First-principles data

A slab cut parallel to the (10-10) plane of ordered Ta0.5Nb0.5N (roughly 10 Å in thickness, outermost N sites occupied by P) was studied in GGA-PBE, where its theoretical electronic band gap equals 0.00 eV.
Within r2SCAN meta-GGA, the rhombohedral TlAuP2 (11-20) surface (R3m) (4.0 Å thin film) is found to have a theoretical electronic band gap of 0.00 eV.
Within revPBE, the (11-20) surface of RuRh (R-3m) (6.7 Å film) is found to have a theoretical electronic band gap of 0.00 eV.
Within r2SCAN+rVV10, cubic Mn6ZnGaN2 (Fm-3m) is found to have a theoretical electronic band gap of 0.00 eV.
As measured, Al (phase not stated) has a band gap of 0 eV (a metal, no gap). Al (C2/m) was studied in r2SCAN meta-GGA, where its theoretical electronic band gap equals 0.00 eV.
The (11-20) surface of GeSi5 (P3m1) (3.9 Å film, hydrogen-capped) was studied in GLLB-SC, where its theoretical electronic band gap equals 3.27 eV.
Within LAK, orthorhombic Li2La2Ge3 (Cmcm) is found to have a theoretical electronic band gap of 0.00 eV.
Within r2SCAN meta-GGA, a 2D sheet of Al4TeSeS2 is found to have a theoretical electronic band gap of 1.90 eV.
W4S5Te3 (Cm) was studied in HSE06 hybrid DFT, where its theoretical electronic band gap equals 1.10 eV.
Within GGA-PBEsol, the monoclinic Zr4CN3 (010) surface (C2/m) (6.5 Å thin film) is found to have a theoretical electronic band gap of 0.00 eV.
cubic PtAlGa (F-43m) was studied in DFT-LDA, where its theoretical electronic band gap equals 0.00 eV.
Within GW (G0W0 from PBE), orthorhombic Rb2TeBr3Cl3 (Fmm2) is found to have a theoretical electronic band gap of 3.07 eV.